isolated Cu adatom on Zn(0001) at an A step (square microfacet); r²SCAN+rVV10 (remark: this method missed its lab check on metal adatoms; the adatom is metastable, as it's lower once it enters or rearranges the surface); adsorption energy at the step foot, relative to the free atom (negative = bound) -3.581 eV
a single Pd adatom at a close-packed step of Pt(100); RPBE (remark: the same calculation in r2SCAN+rVV10 missed its lab check on metal adatoms); adsorption energy at the step foot, relative to the free atom (negative = bound) -3.156 eV
single niobium adatom at a close-packed step of Ta(110); r²SCAN+rVV10 (remark: this method missed its lab check on metal adatoms; the program warned about an electronic state; the slab's magnetism may be an artefact); adsorption energy at the step foot, relative to the free atom (negative = bound) -6.819 eV
single tungsten adatom at the B-type step edge, with its triangular microfacet, on copper (111); RPBE (remark: the same calculation in r2SCAN+rVV10 missed its lab check on metal adatoms; the adatom is metastable, as it's lower once it enters or rearranges the surface; functionals disagree on its spin); adsorption energy at the step foot, relative to the free atom (negative = bound) -3.644 eV
isolated Sn adatom on Rh(111) at an A step (square microfacet); RPBE (remark: the same calculation in r2SCAN+rVV10 missed its lab check on metal adatoms); adsorption energy at the step foot, relative to the free atom (negative = bound) -4.933 eV
single cobalt adatom at the B-type step edge, with its triangular microfacet, on palladium (111); DFT (PBEsol) (remark: the same calculation in r2SCAN+rVV10 missed its lab check on metal adatoms; the adatom is metastable, as it's lower once it enters or rearranges the surface; the program warned about an electronic state); adsorption energy at the step foot, relative to the free atom (negative = bound) -4.956 eV
isolated In adatom on Ni(111) at an A step (square microfacet); RPBE (remark: the same calculation in r2SCAN+rVV10 missed its lab check on metal adatoms); adsorption energy at the step foot, relative to the free atom (negative = bound) -3.137 eV
a single Ru adatom at a B step (with a triangular microfacet), with Ta in every third site of its edge, of Ru(0001); DFT (PBEsol) (remark: the same calculation in r2SCAN+rVV10 missed its lab check on metal adatoms; the added element's arrangement is assumed); adsorption energy at the step foot, relative to the free atom (negative = bound) -6.965 eV
a single Mg adatom at an A step (with a square microfacet) of Co(0001); RPBE (remark: the same calculation in r2SCAN+rVV10 missed its lab check on metal adatoms; the program warned about an electronic state); adsorption energy at the step foot, relative to the free atom (negative = bound) -2.023 eV
single cobalt adatom at a close-packed step of Ir(100); r²SCAN+rVV10 (remark: this method missed its lab check on metal adatoms); adsorption energy at the step foot, relative to the free atom (negative = bound) -5.344 eV
single zirconium adatom at a close-packed step of Al(100); r²SCAN+rVV10 (remark: this method missed its lab check on metal adatoms; the adatom is metastable, as it's lower once it enters or rearranges the surface); adsorption energy at the step foot, relative to the free atom (negative = bound) -5.129 eV
isolated Ti adatom on Re(0001) at an A step (square microfacet); RPBE (remark: the same calculation in r2SCAN+rVV10 missed its lab check on metal adatoms); adsorption energy at the step foot, relative to the free atom (negative = bound) -5.856 eV